{"compound": "GdCo3Ni2", "space_group": "Cmmm, orthorhombic", "method": "DFT-PBEsol", "remark": "not the ground state", "net moment [μB per atom]": 1.97}
{"compound": "Ga2Al3As4Sb", "space_group": "R3m", "system": "(11-20) surface, 8.1 Å film", "method": "PBE+D4", "electron affinity [eV]": 4.15}